Calculated properties

Compound	Case	Functional	Remark	Result
gas-phase dissociative ionization e⁻ + SiEtCl → SiEt⁺ + Cl + 2 e⁻	-	B2GP-PLYP-D3(BJ)//ωB97X-D3(BJ)	not checked against measurements	thermochemical threshold energy at 0 K 11.26 eV
electron ionization of gaseous HfH with loss of a neutral hydrogen atom to leave Hf⁺ + 2e⁻	-	r²SCAN-D4//ωB97X-D3(BJ)	not checked against measurements; includes a large, rough spin-orbit shift; an atom's spin-orbit lowering may be too small	thermochemical threshold energy at 0 K 9.35 eV
amorphous-phase InGaZnO4	O atom (bonded to 1 In, 1 Ga and 1 Zn; 2.46 Å from the defect) at an O vacancy holding one H (charge +1; as H on metal; the missing O was bonded to 2 Ga and 1 Zn; nearest metals Zn at 2.2 Å, Ga at 2.2 Å, Ga at 2.4 Å, Zn at 2.8 Å and Ga at 3.2 Å)	r²SCAN	not checked against measurements; a learned potential made the glass; without the cell's charged background, about 0.2 eV higher per unit of positive charge; with the core hole its sign may differ	initial-state O 1s binding-energy shift (relative to its element's mean in the defect-free film) 0.28 eV; initial-state O 1s binding-energy shift (relative to the same atom without the defect) 0.41 eV
bare W(110)	reaction HfCp2Me2 → Hf(C5H5)2Me* + Me* (HfCp2Me2 = bis(cyclopentadienyl)dimethylhafnium) at a full inhibitor layer of (dimethylamino)trimethylsilane (bound by SiMe3(NMe2) → SiC5H14N* + ½ H2; 2.0 per nm²), 1.48 nm² cell, gas at 10 Pa	transition-state theory on rev-vdW-DF2//r²SCAN+rVV10	not checked against measurements; a product has no bond to the surface, and might desorb; the inhibitors move aside, over an unknown barrier; the product can fall back, so it assumes a further step that takes 1 s; with estimated vibrations	log10 of the net rate per site in s⁻¹, ignoring competing reactions (150 °C) -18.4; log10 of the net rate per site in s⁻¹, ignoring competing reactions (250 °C) -16.5; log10 of the net rate per site in s⁻¹, ignoring competing reactions (350 °C) -16.5
gaseous HfCl2(OiPr)⁺	singlet, cation of: dichloro(isopropoxo)hafnium	ωB97X-D3(BJ)	-	Hf-Cl distance (center to ligand) 2.282 Å; Hf-O distance 1.827 Å; Cl-Hf-Cl angle 112 degrees; Cl-Hf-O angle 110 degrees
gaseous CrF2	name: chromium difluoride	binary-encounter-Bethe (BEB) theory on Hartree-Fock orbitals with an ωB97M-V threshold	not checked against measurements; Hartree-Fock's electronic state may differ from DFT's	total electron-impact ionization cross section at 100 eV 5.12 Å²; total electron-impact ionization cross section at 200 eV 4.82 Å²; total electron-impact ionization cross section at 500 eV 3.28 Å²; total electron-impact ionization cross section at 1000 eV 2.12 Å²
HfO2 on GaN(0001)	model's only Hf atom bonded to four O and one N in the amorphous HfO2 in a stack	PBEsol on HSE06 geometries	atoms' shifts narrowly missed their lab check; one small model of the interface; the frozen core made Hf's shifts 21% too large in test molecules	initial-state Hf 4f binding-energy shift (relative to the mean line inside the amorphous HfO2) 0.53 eV
amorphous In-Ga-Zn oxide (In:Ga:Zn = 1:3:2)	O atom (bonded to 1 In, 1 Ga and 1 Zn; 2.63 Å from the defect) at an O vacancy holding one H (charge -1; as H on metal; the missing O was bonded to 1 In, 1 Ga and 2 Zn; nearest metals Zn at 1.4 Å, Ga at 1.6 Å, Zn at 2.3 Å, In at 2.4 Å and Ga at 3.4 Å)	r²SCAN	not checked against measurements; a learned potential made the glass; it may ionize in a larger cell; metals trap two of the electrons, and in HSE06 such forms are almost never as stable as charge +1; without the cell's charged background, about 0.2 eV higher per unit of positive charge; with the core hole its sign may differ	initial-state O 1s binding-energy shift (relative to its element's mean in the defect-free film) -0.15 eV; initial-state O 1s binding-energy shift (relative to the same atom without the defect) 0.29 eV
O vacancy in a-Ga2O3	model 3 (180 atoms/cell)	HSE06 (relaxed in HSE06) + transition-state theory with r²SCAN prefactors	a learned potential made the glass; not checked against measurements	log10 of the defect's diffusivity in cm²/s (at 100 °C, Fermi level at the conduction band minimum, with trapping at charge 0) -32.2; log10 of the defect's diffusivity in cm²/s (at 200 °C, Fermi level at the conduction band minimum, with trapping at charge 0) -25.8; log10 of the defect's diffusivity in cm²/s (at 300 °C, Fermi level at the conduction band minimum, with trapping at charge 0) -21.6; log10 of the defect's diffusivity in cm²/s (at 400 °C, Fermi level at the conduction band minimum, with trapping at charge 0) -18.6
a-InGaZnO (In:Ga:Zn = 1:3:6)	O atom (bonded to 2 In and 2 Zn; 3.97 Å from the defect) at an O vacancy (charge 0; the missing O was bonded to 1 Ga and 3 Zn; nearest metals Zn at 1.5 Å, Ga at 1.5 Å, Zn at 2.0 Å, Zn at 2.3 Å and Zn at 3.4 Å)	HSE06 on r²SCAN geometries	such values missed their lab check; a learned potential made the glass	quadrupole coupling C_Q of ¹⁷O -2.75 MHz
SiHMe3 adsorbed on Si(100)-(2×1), with one Cl on each dimer atom	0.85 intact molecules per nm²	HSE06-D3//r²SCAN+rVV10	not checked against measurements	adsorption energy (negative if bound) -0.32 eV
aqueous conversion of [CoCl(H2O)5]²⁺ (octahedral, singlet) to [CoCl(H2O)5]²⁺ (octahedral, quintet)	-	ωB97M-V/SMD//B3LYP-D4 with no outer waters	not checked against measurements	standard Gibbs energy change at 25 °C 34.2 kJ/mol
gas-phase reaction InH2(NiPr2) → InH + HNiPr2	-	transition-state theory on r²SCAN-D4//PBE0-D3(BJ)	not checked against measurements	log10 of the high-pressure rate constant in s⁻¹ (200 °C) -5.8; log10 of the high-pressure rate constant in s⁻¹ (300 °C) -2.4; log10 of the high-pressure rate constant in s⁻¹ (400 °C) -0.1
reaction of Nb(CH3O)5 with SiH4 to form Nb(CH3O)4(SiH3) and CH3OH in the gas phase	-	transition-state theory with Eckart tunneling on ωB97M-V//ωB97X-D3(BJ)	not checked against measurements	log10 of the rate constant in cm³ molecule⁻¹ s⁻¹ (100 °C, high-pressure limit) -32.2; log10 of the rate constant in cm³ molecule⁻¹ s⁻¹ (200 °C, high-pressure limit) -28.2; log10 of the rate constant in cm³ molecule⁻¹ s⁻¹ (300 °C, high-pressure limit) -25.6; log10 of the rate constant in cm³ molecule⁻¹ s⁻¹ (400 °C, high-pressure limit) -23.7
a-InGaZnO (In:Ga:Zn = 1:1:2)	Ga atom (neighbours O at 1.81, 1.83 and 1.87 Å; nearest metal Zn at 2.77 Å; 1.87 Å from the defect) with the most spin in its sphere at an O vacancy (charge +1; the missing O was bonded to 1 In, 1 Ga and 2 Zn; nearest metals Ga at 1.9 Å, Zn at 1.9 Å, In at 2.1 Å, Zn at 2.4 Å and In at 3.3 Å)	r²SCAN	not checked against measurements; a learned potential made the glass; it may ionize in a larger cell; this method's Ga and In couplings were 30 to 70% too small in two measured radicals; the isotropic part lacks core polarization; this form is never the stable one in HSE06	isotropic ⁶⁹Ga hyperfine coupling 1004 MHz; principal ⁶⁹Ga hyperfine value (smallest in size) 950 MHz; principal ⁶⁹Ga hyperfine value (middle in size) 953 MHz; principal ⁶⁹Ga hyperfine value (largest in size) 1110 MHz
gaseous MoF2	name: molybdenum difluoride	ωB97X-D3(BJ)	-	harmonic wavenumber (mode 1 of 3 in ascending order) 134 cm-1; harmonic wavenumber (mode 2 of 3 in ascending order) 637 cm-1; harmonic wavenumber (mode 3 of 3 in ascending order) 669 cm-1